First-principles data

formula, symmetry, case, observed, method, result
Fr4Sb2S5, Cm, -, -, r2SCAN+rVV10, mass density 5.23 g/cm3
Ba2Pd6Cd11, R-3m, -, -, r2SCAN, heat of formation -0.39 eV atom⁻¹
Ba2H2Te, I4/mmm, -, -, r2SCAN+rVV10, mass density 5.08 g/cm3; signed distance to the hull of all other phases (positive above) -8 meV atom⁻¹; cohesive energy 3.58 eV atom⁻¹
PbPt2I6, C2/m, -, -, r2SCAN+rVV10, heat of formation -0.24 eV atom⁻¹
CsYCdTe3, R3m, compare: structure, -, PBEsol against the same structure, relative energy ΔE_PBEsol referenced to the lower-energy structure reported for the trial 44 meV atom⁻¹
lanthanum(III) iodide (LaI3), P21/m, -, "LaI3 (Cmcm): density 5.63 g/cm³, cohesive energy 3.67 eV per atom (heats of formation)", r2SCAN, mass density 4.91 g/cm3; cohesive energy 3.69 eV atom⁻¹
CaMnCoSi2, P4/nmm, "double counting: fixed, kelvin: 600", -, "PBEsol+DMFT at 600 K with a fixed double counting, paramagnetic", PM-state E_gap (DMFT) 0.0 eV; largest long-lived local moment along one axis in paramagnetic DMFT 2.6 μB; largest DMFT instantaneous on-site magnetic moment (z component) 3.03 μB
AcTeBr, Pnma, "gap: HSE06, wavelength: 589, thickness: 500", -, "an independent-particle absorption spectrum (r2SCAN+D4, shifted to HSE06's gap)", theoretical optical absorption edge minus bandgap 0.83 eV; polarization anisotropy of the absorption onset 0.72 eV; α(589 nm) 0.08 per μm; maximum theoretical power conversion efficiency (PCE) of a solar absorber layer 500 nm thick 9.0 %; refractive index at a wavelength of 589 nm 2.75; double refraction for 589 nm light 0.120
V2MoI6, P-31m, -, -, r2SCAN+U+rVV10, highest magnetic moment on any atom 2.68 μB; saturation magnetization 0.00 T; min(E_non-FM) − E_FM -5.5 meV per magnetic atom
BaMg(CO3)2, R-3c, -, -, PBE0, theoretical electronic band gap 7.14 eV
RbPCl6, R-3m, -, -, r2SCAN+rVV10, theoretical smallest valence-to-conduction band separation at the same k-point 1.81 eV
chalcopyrite LiGaTe2, I-42d, -, -, r2SCAN, shear modulus 15 GPa; Young's modulus 38 GPa
Mg3(SO4)2(TeO3), P1, -, -, r2SCAN, atomic volume 15.0 Å3/atom
Rb2Ag3Au2, R-3m, -, -, r2SCAN, mass density 7.34 g/cm3; cohesive energy 2.53 eV atom⁻¹; density of states at the Fermi energy 0.25 per eV per atom
NaRhF6, I-4m2, "bands: r2scan, kelvin: 600", -, r2SCAN+DMFT on the frontier bands at 600 K, instantaneous local moment √⟨m_z²⟩ from DMFT for the frontier bands 2 μB
VSi2O6, P42/mnm, -, -, PBE, net spin moment 0.00 μ_B/atom
NaClO4, P3121, -, -, PBE, net spin moment 0.00 μ_B/atom
β-Fe2O(PO4), I41/amd, -, -, HSE06, theoretical electronic band gap 0.00 eV
Y2Au4ZnIn, R-3m, -, -, r2SCAN, mass density 11.73 g/cm3; cohesive energy 3.94 eV atom⁻¹; density of states at the Fermi energy 0.415 per eV per atom
LiHfIr2H6, Fm-3m, -, -, r2SCAN, net spin moment 0.00 μ_B/atom
EuIrCu, Imma, -, -, PBE, heat of formation -0.37 eV atom⁻¹
NiZrF6, R-3, -, -, r2SCAN+rVV10, mass density 4.17 g/cm3; signed distance to the hull of all other phases (positive above) 39 meV atom⁻¹; cohesive energy 5.40 eV atom⁻¹
Li2BaZnAs2, C2/m, -, -, PBE, atomic volume 22.2 Å3/atom
FeF3, I4/mcm, -, "FeF3 (trigonal, R-3c): formation enthalpy -1042 kJ/mol, or -2.7 eV/atom", r2SCAN+U, heat of formation -2.63 eV atom⁻¹
KAuS, Cmcm, -, -, PBE, net spin moment 0.00 μ_B/atom
MnCrO4, I41md, -, -, HSE06, E_g^HSE06 1.04 eV
Rb3CuC4, C2/m, -, -, HSE06, theoretical smallest valence-to-conduction band separation at the same k-point 3.57 eV; mass density 2.60 g/cm3
NaBa2TcH6, Fm-3m, -, -, HSE06, theoretical electronic band gap 2.14 eV
CsCa3I6, P-1, -, -, r2SCAN+rVV10, net spin moment 0.00 μ_B/atom
BaLaNiRuO6, R3, -, -, r2SCAN, highest magnetic moment on any atom 1.60 μB; saturation magnetization 0.00 T; min(E_non-FM) − E_FM -29 meV per magnetic atom
Ba6Co5NbO17, P1, -, -, r2SCAN+U, heat of formation -2.27 eV atom⁻¹
cobalt difluoride (CoF2), I-42d, -, -, r2SCAN+U, theoretical electronic band gap 3.95 eV